Calculated properties

| crystal | symmetry | functional | result | experiment |
|---|---|---|---|---|
| ferroelectric LiNbO3 | - | hybrid DFT (HSE06) | electronic part of the relative permittivity (εel) 4.52; minimum optical phonon frequency at q = 0 154 cm^-1; highest Γ-point phonon frequency including LO–TO splitting 915 cm^-1 | electronic permittivity 4.5 (single crystal, at 1060 nm, square of refractive index at 1.06 um) |
| Ag2BeSnS4 | I-42m, No. 121 | DFT (r2SCAN) | electronic part of the relative permittivity (εel) 6.69 | - |
| wolframite-type ScTaO4 | P2/c, No. 13 | DFT (r2SCAN) | electronic part of the relative permittivity (εel) 4.67; minimum optical phonon frequency at q = 0 115 cm^-1; highest Γ-point phonon frequency including LO–TO splitting 832 cm^-1; average frequency ω_avg of the polar lattice vibrations 273 cm^-1 | - |
| SrMnSeO6 | P312, No. 149 | HSE06, on the structure from r²SCAN+U | electronic part of the relative permittivity (εel) 3.95 | - |
| ZrSi2O6 | C2/c | r²SCANh | electronic part of the relative permittivity (εel) 2.90; minimum optical phonon frequency at q = 0 98 cm^-1; highest Γ-point phonon frequency including LO–TO splitting 1201 cm^-1 | - |
| CuPt-ordered GaAlAs2 | R3m | HSEsol | electronic part of the relative permittivity (εel) 9.46; minimum optical phonon frequency at q = 0 69 cm^-1; highest Γ-point phonon frequency including LO–TO splitting 394 cm^-1 | - |
| LuInO3 | Ibca, No. 73 | r²SCANh | electronic part of the relative permittivity (εel) 3.85; minimum optical phonon frequency at q = 0 89 cm^-1; highest Γ-point phonon frequency including LO–TO splitting 633 cm^-1 | - |
| Fe2Mo3O12 | Pbcn, No. 60 | HSE06, on the structure from r²SCAN+U+rVV10 | electronic part of the relative permittivity (εel) 3.68 | - |
| Ruddlesden–Popper Sr3Sn2O7 | Cmc2_1, No. 36 | r²SCANh | electronic part of the relative permittivity (εel) 3.60; minimum optical phonon frequency at q = 0 78 cm^-1; highest Γ-point phonon frequency including LO–TO splitting 777 cm^-1 | - |
| defect chalcopyrite ZnIn2Te4 | - | DFT (r2SCAN) | electronic part of the relative permittivity (εel) 8.53; minimum optical phonon frequency at q = 0 52 cm^-1; highest Γ-point phonon frequency including LO–TO splitting 191 cm^-1; max. principal static dielectric constant εs 11.9 | - |
| ScV2O6 | Cm, No. 8 | HSE06, on the structure from r²SCAN+U | electronic part of the relative permittivity (εel) 4.10 | - |
| Ba2GdCu3O6 | P4/mmm | HSE06, on the structure from r²SCAN+U | electronic part of the relative permittivity (εel) 4.61 | - |